First-principles data

Compound; System; Functional; Remark; Result
bare α-Al2O3(0001); "O atom (bonded to H and C, and to Al of the surface; donating an H bond to O) of intact adsorbed acetylacetone (enol), coverage 0.73 per nm²"; HSE06 ΔSCF on r2SCAN+rVV10 geometries; at best metastable, as a reacted form is lower; "binding energy E_b of the oxygen 1s level with respect to the vacuum level of the surface without adsorbates (calibrated to one measured line) 540.27 eV; oxygen 1s core-electron binding energy shift (ΔCEBE) from the same level in the substrate 5.03 eV"
a-SiO2 functionalized with OH at 4.1 groups/nm²; "surface O atom (bonded to Si, and to Si of the adsorbate; 0.4 Å below the adsorbate-free surface's top heavy atom) beside the adsorbed product of the step O-SiHCl2* + H2O → O-SiHCl(OH)* + HCl (earlier: SiHCl3 binds at O-H and loses Cl as HCl), θ = 0.69 nm⁻²"; PBEsol ΔSCF on r2SCAN+rVV10 geometries; "its lab check passed, but had no case like this; one small patch, and a learned potential made the glass; the surface is metastable, as it has a lower form; the product may have lower forms"; "binding energy E_b of the oxygen 1s level with respect to the vacuum level of the surface without adsorbates (calibrated to one measured line) 538.27 eV; oxygen 1s core-electron binding energy shift (ΔCEBE) from the same level in the substrate 0.10 eV"
hydroxylated (-111) surface of monoclinic HfO2 with 2.3 terminal and 2.3 bridging OH groups per nm²; "O atom (in C9H17HfN2O3; bonded to 2 O) of the adsorbed product of the step O-Hf(C5H5)(NMe2)2* + O3 → O-Hf(C5H5)(NMe2)(NMeCH2-OOOH)* (earlier: HfCp(NMe2)3 binds at O-H and loses NMe2 as HNMe2), θ = 0.76 nm⁻²"; r2SCAN ΔSCF on r2SCAN+rVV10 geometries; "its lab check passed, but had no case like this; the product may have lower forms; less sure, as electrons probably drifted into a level that the hole pulls down"; "binding energy E_b of the oxygen 1s level with respect to the vacuum level of the surface without adsorbates (calibrated to one measured line) 539.90 eV; oxygen 1s core-electron binding energy shift (ΔCEBE) from the same level in the substrate 4.70 eV; final-state (screening) contribution to the O 1s binding energy shift from the substrate line 0.68 eV"